Crystal  Symmetry  Theory  Result
RuIr$_{3}$  Cmmm  rev-vdW-DF2  electronic DOS in a window of about ±0.2 eV centered on the Fermi energy 0.914 states/eV per atom; average band velocity magnitude at E$_{F}$ 6.671 10⁵ m/s
ordered Cu$_{3}$Sn$_{0.5}$Ge$_{0.5}$  P-6m2  r²SCAN  electronic DOS in a window of about ±0.2 eV centered on the Fermi energy 0.260 states/eV per atom